Computed values

[DFT (PBE)] Cd1 Te4 Zn3 (space group P6_3mc, #186) (remark: doubtful: it includes the strain energy of another functional's geometry): formation energy per atom = -0.4 eV per atom
[DFT (PBEsol)] Co2 Cu1 (space group P-3m1, #164), +3% biaxial strain in the (0001) plane, other dimensions held: magnetic moment per atom = 1.1 Bohr magnetons per atom